Computed values

Crystal; Symmetry; Functional; Bulk modulus [GPa]; measured
Sc3AuGa2; P4/mmm; PET-OMat-S (machine-learned potential); 83; -
AgGaS2; P3m1, No. 156; PBEsol; 88; AgGaS2 (chalcopyrite, I-42d): bulk modulus 60 GPa